Calculated properties

r2SCAN+U run on HoGaO3 [Pnma] (remark: 4f moments left out) finished: net moment = 0.00 μB per atom
r2SCAN run on Zn2SiO4 phase II, (101) facet finished: surface energy = 1.15 J/m²